Calculated properties

With PET-OMat-S (machine-learned potential), we obtain for Au4BN2Cl (space group P4/mmm) a cell volume per atom of 16.3 Å3/atom.

With MACE-MPA-0 (machine-learned potential), we obtain for Pd3Al7 (space group Im-3m) a min. optical phonon freq. at Γ (imag. as negative) of 70.43 1/cm.

With LDA, we obtain for Sn2Au2CuAg3 (space group Pm) (remark: doubtful: it includes the strain energy of another functional's geometry) a formation energy from the elements of -0.05 eV per atom.

With PET-MAD-S 1.6 (machine-learned potential), we obtain for Mo5W3 (space group C2/m) a formation energy from the elements of 0.00 eV per atom.

Calculations on TaVO4 (space group I41md) with LAK (remark: doubtful: it includes the strain energy of another functional's geometry) yield a formation energy from the elements of -3.09 eV per atom.

Calculations on NaLiClI (space group R3m) (at 2 GPa) with HSE06@PBE yield a calculated energy band gap of 4.24 eV.

With PET-OMAD-S (machine-learned potential), we obtain for In6P2As3Sb (space group Cm) a min. optical phonon freq. at Γ (imag. as negative) of 35.93 1/cm.

With GFN1-xTB (tight binding), we obtain for MoWSe4 (space group P-3m1) (6 GPa) a hole effective mass (harmonic mean over directions) of 0.410 m₀.

With MS2, we obtain for CuZr (space group Cmcm) (+3% biaxial strain in the (100) plane) an electronic density of states near the Fermi level (within about 0.2 eV) of 0.995 states/eV per atom and an average Fermi velocity of 2.413 10⁵ m/s.

With PBE+D3(BJ), we obtain for WZrSSe3 (space group P3m1) (same cell size and shape as MoWSSe3) an electronic density of states near the Fermi level (within about 0.2 eV) of 0.387 states/eV per atom.

With PBE, we obtain for SnTiBa2O6 (space group P4/mmm) (uniaxial strain ε = +3% along [001]) an average strain perpendicular to the loading direction of -0.719 %.

Calculations on Al4SbAs3 (space group P3m1) with PBEsol yield a calculated energy band gap of 0.59 eV.